Calculated properties

| compound | symmetry | case | method | A({001})/A$_{total}$ from the Wulff construction [%] |
|---|---|---|---|---|
| YThN$_{2}$ | P4/mmm, #123 | - | DFT-r2SCAN | 29.1 |
| Hf$_{3}$Sb | I$\bar{4}$, #82 | - | DFT-r2SCAN | 6.1 |
| La$_{4}$ScN$_{4}$ | I4/m, #87 | - | DFT-r2SCAN | 9.4 |
| Ta$_{5}$Ni$_{4}$P$_{4}$ | I4/m, #87 | - | DFT-r2SCAN | 1.9 |
| K2NiF4-type Sr$_{2}$MnO$_{4}$ | - | - | DFT-r2SCAN | 45.2 |
| Sc$_{4}$Ga$_{2}$O | I4/mmm, #139 | - | DFT-r2SCAN | 30.2 |
| LiRhIn4 | I4/mcm | - | r²SCAN+rVV10 | 13.3 |
| Sc$_{3}$GeN | P4/mbm, #127 | - | DFT-r2SCAN | 15 |
| kesterite Ag2ZnGeS4 | I-4 | - | r²SCAN+rVV10 | 0.0 |
| SrNiSi$_{3}$ | I4mm, #107 | - | DFT-r2SCAN | 0.9 |
| chalcopyrite CuAlSe$_{2}$ | - | - | DFT-r2SCAN | 0.0 |
| La$_{2}$Sc$_{2}$O | P4/mmm, #123 | - | r²SCAN+rVV10 | 12.6 |
| Hg4CdTeSe4 | I-4m2 | - | r²SCAN+rVV10 | 23 |
| CuHg$_{3}$Se$_{4}$ | I$\bar{4}$2m, #121 | - | r²SCAN+rVV10 | 4.5 |
| K$_{3}$Ta(O$_{2}$)$_{4}$ | I$\bar{4}$2m, #121 | - | DFT-r2SCAN | 7.7 |
| Ti$_{2}$Cu | I4/mmm, #139 | - | r²SCAN+rVV10 | 11 |
| SrMg$_{2}$In$_{2}$ | I4/mmm, #139 | - | r²SCAN+rVV10 | 1.4 |
| SrTe$_{2}$ | I4/mcm, #140 | - | r²SCAN+rVV10 | 0.0 |
| BaZnBi2 | I4/mmm | face: (0 0 1) | r²SCAN+rVV10 | 1 |
| In$_{4}$SbSe$_{3}$ | I4/mmm, #139 | - | r²SCAN+rVV10 | 13.6 |
| Cu$_{2}$SBr | I$\bar{4}$2d, #122 | - | DFT-r2SCAN | 0.0 |
| Eu4Sb2O | I4/mmm | - | DFT-r2SCAN | 36.3 |
| OsO$_{2}$ | P4$_{2}$/mnm, #136 | - | DFT-r2SCAN | 0.0 |
| KPt2In2 | I4/mmm | - | r²SCAN+rVV10 | 4.2 |